α-cristobalite SiO2(101) with 4.9 single silanols per nm², band of the O-H stretch of hydrogen-bonded OH bonded to Si (the lower in wavenumber of 2 such; one mode per cell) at the reacting site before the step Zr-O-H* + HfCl4 → Zr-O-HfCl3* + HCl (earlier: ZrCl4 binds at O-H and loses Cl as HCl, then H2O replaces the grafted group's Cl with OH, releasing HCl (three times)), 1.6 nm² cell by r2SCAN+rVV10 (remark: such values missed their lab check in r2SCAN+rVV10; rough for a hydrogen-bonded group) → anharmonic frequency (Morse estimate) 3067 cm-1